crystal	case	theory	remark	static electronic polarizability (αxx + αyy + αzz)/3 [Å^3]
gaseous Al(tBu)2	name: bis(tert-butyl)aluminium	ωB97M-V without VV10//ωB97X-D3(BJ)	not checked against measurements	21.6